{"compound": "gas-phase reaction W(CH3O)3Cl2 + CH3OH → W(CH3O)4Cl + HCl", "method": "collision-limit rate theory on PBE0-D3(BJ)//ωB97X-D3(BJ)", "remark": "the same calculation in ωB97M-V missed its lab check on rates; no saddle was found, and the real rate may be far lower; a second search found a slower path, over a saddle; strong spin-orbit coupling is left out", "log10 of the upper-bound bimolecular rate constant in cm³/(molecule·s) at 100 °C (high-pressure limit)": -13.7, "log10 of the upper-bound bimolecular rate constant in cm³/(molecule·s) at 200 °C (high-pressure limit)": -13.0, "log10 of the upper-bound bimolecular rate constant in cm³/(molecule·s) at 300 °C (high-pressure limit)": -12.6, "log10 of the upper-bound bimolecular rate constant in cm³/(molecule·s) at 400 °C (high-pressure limit)": -12.2}
{"compound": "gas-phase ligand-exchange reaction Hf(CH3O)2(CH3)2 + Al(CH3)3 → Hf(CH3O)(CH3)3 + Al(CH3O)(CH3)2", "method": "collision-limit rate theory on CCSD(T)//ωB97X-D3(BJ)", "remark": "not checked against measurements; no saddle was found, and the real rate may be far lower; the pair may be trapped as a complex", "log10 of the upper-bound bimolecular rate constant in cm³/(molecule·s) at 100 °C (high-pressure limit)": -16.4, "log10 of the upper-bound bimolecular rate constant in cm³/(molecule·s) at 200 °C (high-pressure limit)": -14.8, "log10 of the upper-bound bimolecular rate constant in cm³/(molecule·s) at 300 °C (high-pressure limit)": -13.7, "log10 of the upper-bound bimolecular rate constant in cm³/(molecule·s) at 400 °C (high-pressure limit)": -13.0}
{"compound": "the gas-phase ligand exchange Co(tmeda)Cl2 + Al(CH3)3 → Co(tmeda)(CH3)Cl + Al(CH3)2Cl", "system": "tmeda: tetramethylethylenediamine", "method": "collision-limit rate theory on PW6B95-D3(BJ)//ωB97X-D3(BJ)", "remark": "not checked against measurements; no saddle was found, and the real rate may be far lower", "log10 of the upper-bound bimolecular rate constant in cm³/(molecule·s) at 100 °C (high-pressure limit)": -13.2, "log10 of the upper-bound bimolecular rate constant in cm³/(molecule·s) at 200 °C (high-pressure limit)": -12.2, "log10 of the upper-bound bimolecular rate constant in cm³/(molecule·s) at 300 °C (high-pressure limit)": -11.5, "log10 of the upper-bound bimolecular rate constant in cm³/(molecule·s) at 400 °C (high-pressure limit)": -11.0}
{"compound": "gas-phase ligand-exchange reaction Zr(C2H5)F3 + Zn(C2H5)2 → Zr(C2H5)2F2 + Zn(C2H5)F", "method": "collision-limit rate theory on PBE0-D3(BJ)//ωB97X-D3(BJ)", "remark": "not checked against measurements; no saddle was found, and the real rate may be far lower", "log10 of the upper-bound bimolecular rate constant in cm³/(molecule·s) at 100 °C (high-pressure limit)": -25.2, "log10 of the upper-bound bimolecular rate constant in cm³/(molecule·s) at 200 °C (high-pressure limit)": -21.9, "log10 of the upper-bound bimolecular rate constant in cm³/(molecule·s) at 300 °C (high-pressure limit)": -19.7, "log10 of the upper-bound bimolecular rate constant in cm³/(molecule·s) at 400 °C (high-pressure limit)": -18.1}
{"compound": "gas-phase ligand-exchange reaction RuF5 + BCl3 → RuClF4 + BCl2F", "method": "collision theory for hard spheres 5 Å across", "remark": "not checked against measurements; no saddle was found, and the real rate may be far lower", "log10 of the upper-bound bimolecular rate constant in cm³/(molecule·s) at 100 °C (high-pressure limit)": -9.6, "log10 of the upper-bound bimolecular rate constant in cm³/(molecule·s) at 200 °C (high-pressure limit)": -9.5, "log10 of the upper-bound bimolecular rate constant in cm³/(molecule·s) at 300 °C (high-pressure limit)": -9.5, "log10 of the upper-bound bimolecular rate constant in cm³/(molecule·s) at 400 °C (high-pressure limit)": -9.5}
{"compound": "gas-phase ligand exchange MoHCp(CO)3 + Al(CH3)3 → MoH(CH3)(CO)3 + Al(CH3)2Cp", "method": "collision-limit rate theory on PBE0-D3(BJ)//ωB97X-D3(BJ)", "remark": "not checked against measurements; no saddle was found, and the real rate may be far lower", "log10 of the upper-bound bimolecular rate constant in cm³/(molecule·s) at 100 °C (high-pressure limit)": -42.3, "log10 of the upper-bound bimolecular rate constant in cm³/(molecule·s) at 200 °C (high-pressure limit)": -34.9, "log10 of the upper-bound bimolecular rate constant in cm³/(molecule·s) at 300 °C (high-pressure limit)": -30.1, "log10 of the upper-bound bimolecular rate constant in cm³/(molecule·s) at 400 °C (high-pressure limit)": -26.8}
{"compound": "gas-phase reaction TiH3F + H2 → TiH4 + HF", "method": "collision-limit rate theory on PBE0-D3(BJ)//ωB97X-D3(BJ)", "remark": "the same calculation in ωB97M-V missed its lab check on rates; no saddle was found, and the real rate may be far lower", "log10 of the upper-bound bimolecular rate constant in cm³/(molecule·s) at 100 °C (high-pressure limit)": -41.1, "log10 of the upper-bound bimolecular rate constant in cm³/(molecule·s) at 200 °C (high-pressure limit)": -34.3, "log10 of the upper-bound bimolecular rate constant in cm³/(molecule·s) at 300 °C (high-pressure limit)": -29.8, "log10 of the upper-bound bimolecular rate constant in cm³/(molecule·s) at 400 °C (high-pressure limit)": -26.6}
{"compound": "the gas-phase ligand exchange TaH2I3 + BH3 → TaH3I2 + BH2I", "method": "collision-limit rate theory on CCSD(T)//ωB97X-D3(BJ)", "remark": "not checked against measurements; no saddle was found, and the real rate may be far lower; the pair may be trapped as a complex", "log10 of the upper-bound bimolecular rate constant in cm³/(molecule·s) at 100 °C (high-pressure limit)": -19.0, "log10 of the upper-bound bimolecular rate constant in cm³/(molecule·s) at 200 °C (high-pressure limit)": -16.5, "log10 of the upper-bound bimolecular rate constant in cm³/(molecule·s) at 300 °C (high-pressure limit)": -14.8, "log10 of the upper-bound bimolecular rate constant in cm³/(molecule·s) at 400 °C (high-pressure limit)": -13.7}
{"compound": "gas-phase ligand-exchange reaction Ni(CH2CHCH2)2 + Ga(CH3)3 → Ni(CH2CHCH2)(CH3) + Ga(CH2CHCH2)(CH3)2", "method": "collision-limit rate theory on ωB97M-V//ωB97X-D3(BJ)", "remark": "not checked against measurements; no saddle was found, and the real rate may be far lower", "log10 of the upper-bound bimolecular rate constant in cm³/(molecule·s) at 100 °C (high-pressure limit)": -27.5, "log10 of the upper-bound bimolecular rate constant in cm³/(molecule·s) at 200 °C (high-pressure limit)": -23.2, "log10 of the upper-bound bimolecular rate constant in cm³/(molecule·s) at 300 °C (high-pressure limit)": -20.4, "log10 of the upper-bound bimolecular rate constant in cm³/(molecule·s) at 400 °C (high-pressure limit)": -18.4}
{"compound": "gas-phase reaction AlH2F + H2 → AlH3 + HF", "method": "collision-limit rate theory on PBE0-D3(BJ)//ωB97X-D3(BJ)", "remark": "the same calculation in ωB97M-V missed its lab check on rates; no saddle was found, and the real rate may be far lower", "log10 of the upper-bound bimolecular rate constant in cm³/(molecule·s) at 100 °C (high-pressure limit)": -32.4, "log10 of the upper-bound bimolecular rate constant in cm³/(molecule·s) at 200 °C (high-pressure limit)": -27.3, "log10 of the upper-bound bimolecular rate constant in cm³/(molecule·s) at 300 °C (high-pressure limit)": -24.1, "log10 of the upper-bound bimolecular rate constant in cm³/(molecule·s) at 400 °C (high-pressure limit)": -21.8}
{"compound": "gas-phase reaction Ir(hfac)(CO) + HCl → IrH(hfac)Cl(CO)", "system": "hfac: hexafluoroacetylacetonate", "method": "collision theory for hard spheres 5 Å across", "remark": "not checked against measurements; no saddle was found, and the real rate may be far lower; may be far slower at low pressure", "log10 of the upper-bound bimolecular rate constant in cm³/(molecule·s) at 100 °C (high-pressure limit)": -9.4, "log10 of the upper-bound bimolecular rate constant in cm³/(molecule·s) at 200 °C (high-pressure limit)": -9.4, "log10 of the upper-bound bimolecular rate constant in cm³/(molecule·s) at 300 °C (high-pressure limit)": -9.3, "log10 of the upper-bound bimolecular rate constant in cm³/(molecule·s) at 400 °C (high-pressure limit)": -9.3}
{"compound": "gas-phase reaction CoCl2 + CH3OH → Co(CH3O)Cl + HCl", "method": "collision-limit rate theory on ωB97M-V//ωB97X-D3(BJ)", "remark": "this method missed its lab check on rates; no saddle was found, and the real rate may be far lower", "log10 of the upper-bound bimolecular rate constant in cm³/(molecule·s) at 100 °C (high-pressure limit)": -17.2, "log10 of the upper-bound bimolecular rate constant in cm³/(molecule·s) at 200 °C (high-pressure limit)": -15.3, "log10 of the upper-bound bimolecular rate constant in cm³/(molecule·s) at 300 °C (high-pressure limit)": -14.1, "log10 of the upper-bound bimolecular rate constant in cm³/(molecule·s) at 400 °C (high-pressure limit)": -13.3}
{"compound": "gas-phase ligand-exchange reaction ScHBr2 + AlH3 → ScH2Br + AlH2Br", "method": "collision-limit rate theory on PBE0-D3(BJ)//ωB97X-D3(BJ)", "remark": "not checked against measurements; no saddle was found, and the real rate may be far lower; the pair may be trapped as a complex", "log10 of the upper-bound bimolecular rate constant in cm³/(molecule·s) at 100 °C (high-pressure limit)": -18.3, "log10 of the upper-bound bimolecular rate constant in cm³/(molecule·s) at 200 °C (high-pressure limit)": -16.2, "log10 of the upper-bound bimolecular rate constant in cm³/(molecule·s) at 300 °C (high-pressure limit)": -14.8, "log10 of the upper-bound bimolecular rate constant in cm³/(molecule·s) at 400 °C (high-pressure limit)": -13.8}
{"compound": "the gas-phase ligand exchange TaHBr4 + BH3 → TaH2Br3 + BH2Br", "method": "collision-limit rate theory on CCSD(T)//ωB97X-D3(BJ)", "remark": "not checked against measurements; no saddle was found, and the real rate may be far lower", "log10 of the upper-bound bimolecular rate constant in cm³/(molecule·s) at 100 °C (high-pressure limit)": -16.2, "log10 of the upper-bound bimolecular rate constant in cm³/(molecule·s) at 200 °C (high-pressure limit)": -14.5, "log10 of the upper-bound bimolecular rate constant in cm³/(molecule·s) at 300 °C (high-pressure limit)": -13.4, "log10 of the upper-bound bimolecular rate constant in cm³/(molecule·s) at 400 °C (high-pressure limit)": -12.6}
{"compound": "gas-phase reaction TaH3Cl2 + H2 → TaH4Cl + HCl", "method": "collision-limit rate theory on PW6B95-D3(BJ)//ωB97X-D3(BJ)", "remark": "the same calculation in ωB97M-V missed its lab check on rates; no saddle was found, and the real rate may be far lower", "log10 of the upper-bound bimolecular rate constant in cm³/(molecule·s) at 100 °C (high-pressure limit)": -35.8, "log10 of the upper-bound bimolecular rate constant in cm³/(molecule·s) at 200 °C (high-pressure limit)": -29.8, "log10 of the upper-bound bimolecular rate constant in cm³/(molecule·s) at 300 °C (high-pressure limit)": -25.9, "log10 of the upper-bound bimolecular rate constant in cm³/(molecule·s) at 400 °C (high-pressure limit)": -23.2}
{"compound": "gas-phase ligand-exchange reaction ScBr3 + BCl3 → ScBr2Cl + BBrCl2", "method": "collision-limit rate theory on ωB97M-V//ωB97X-D3(BJ)", "remark": "not checked against measurements; no saddle was found, and the real rate may be far lower", "log10 of the upper-bound bimolecular rate constant in cm³/(molecule·s) at 100 °C (high-pressure limit)": -10.3, "log10 of the upper-bound bimolecular rate constant in cm³/(molecule·s) at 200 °C (high-pressure limit)": -10.0, "log10 of the upper-bound bimolecular rate constant in cm³/(molecule·s) at 300 °C (high-pressure limit)": -9.8, "log10 of the upper-bound bimolecular rate constant in cm³/(molecule·s) at 400 °C (high-pressure limit)": -9.7}